Q: What does HSE06 give for ordered BaS0.25Se0.75 (space group P4/mmm) (on the lattice of Sr4SSe3)?
A: The lowest optical-branch frequency at the BZ center (negative for an imaginary mode) is 31.42 cm-1.